## clean W(100), one impact of a neutral 25 eV He atom, incidence ⊥ surface, top-layer W 0.42 Å off the incident axis, another W 1.76 Å off it at depth 1.5 Å, slab T = 0 K, depth from the top host atom (+ below, − above)
r2SCAN molecular dynamics results
remark: one trajectory, not a mean
kinetic energy of the projectile (at 0.4 fs): 24.98 eV
kinetic energy of the projectile (at 2.2 fs): 24.91 eV
kinetic energy of the projectile (at 4.1 fs): 24.76 eV
kinetic energy of the projectile (at 6 fs): 23.50 eV
kinetic energy of the projectile (at 8.5 fs): 3.73 eV
kinetic energy of the projectile (at 11 fs): 20.84 eV

## graphite(0001), one impact of a neutral 42 eV Ar atom, incident along the normal, on a line that passes 0.08 Å from C at the top and 1.36 Å from C at the top, slab at 0 K, depths below the host's highest atom, negative above it
r2SCAN molecular dynamics results
remark: one trajectory, not a mean
kinetic energy of the projectile (at 50 fs): 0.08 eV
kinetic energy of the projectile (at 83 fs): 3.88 eV
kinetic energy of the projectile (at 96.4 fs): 6.18 eV
kinetic energy of the projectile (at 107.9 fs): 6.55 eV
kinetic energy of the projectile (at 118.8 fs): 6.60 eV
kinetic energy of the projectile (at 130.6 fs): 6.59 eV

## initially adsorbate-free p(2×2) asymmetric-dimer Si(100) slab with F added at an areal density of 13.5 nm⁻², one impact of a neutral 25 eV Ar atom, incident along the normal, aimed at a point 0.1 Å from the highest Si atom, on a line that passes 1.30 Å from F 0.8 Å above the top and 1.50 Å from F 0.6 Å above the top, slab at 0 K, depths below the host's highest atom, negative above it
r2SCAN molecular dynamics results
remark: one trajectory, not a mean
kinetic energy of the projectile (at 60 fs): 1.87 eV
kinetic energy of the projectile (at 81.4 fs): 2.14 eV
kinetic energy of the projectile (at 102.4 fs): 2.20 eV
kinetic energy of the projectile (at 123.1 fs): 2.21 eV

## clean Pt(111), one impact of a neutral 4 eV Xe atom, incident angle 45° (0° = normal), undeflected path 1.31 Å from one Pt and 1.61 Å from a second, both in the top layer, sample at 0 K, depths referenced to the topmost host atom, negative outward
r2SCAN molecular dynamics results
remark: one trajectory, not a mean
kinetic energy of the projectile (at 1.3 fs): 4.07 eV
kinetic energy of the projectile (at 27.2 fs): 4.10 eV
kinetic energy of the projectile (at 53.6 fs): 4.12 eV
kinetic energy of the projectile (at 80.1 fs): 4.03 eV
kinetic energy of the projectile (at 107.4 fs): 3.49 eV
kinetic energy of the projectile (at 137 fs): 2.52 eV